Task: estimate the ωB97M-V//r2SCAN+rVV10 result for the reaction La(NMe2)3* → La vacancy + La(NMe2)3(g) at a top La atom (originally bonded to 8 Cl) on LaCl3(10-10) (1.96 nm² cell) (remark: not checked against measurements; a state may be metastable).
Answer: energy to desorb the etch product 4.74 eV

Q: What does ωB97M-V//r2SCAN+rVV10 give for the reaction Zr(OiPr)3* + F* → ZrF(OiPr)3(g) at the added Zr atom (originally bonded to 6 F) on β-ZrF4(100) bearing one additional ZrF4 unit (periodic surface cell, 1.54 nm² in area) (remark: not checked against measurements)?
A: The energy to desorb the etch product is 2.86 eV.

Task: estimate the r2SCAN+rVV10 result for the reaction Ga(NMe2)3* → Ga vacancy + Ga(NMe2)3(g) at a top Ga atom (originally bonded to 6 F) on GaF3 (01-12) facet at its site of sixfold coordination (periodic surface cell, 2.01 nm² in area) (remark: not checked against measurements; a state may be metastable).
Answer: energy to desorb the etch product 5.35 eV

Task: estimate the r2SCAN+rVV10 result for the reaction Sn(NH2)4* → Sn vacancy + Sn(NH2)4(g) at a top Sn atom (originally bonded to 5 O and 1 F) on fluorinated rutile SnO2(110) (9.3 F/nm²) (periodic surface cell, 1.29 nm² in area) (remark: not checked against measurements; a state is an ion pair, not a neutral adsorbed molecule; a state may be metastable; sensitive to the slab's thickness).
Answer: energy to desorb the etch product 4.04 eV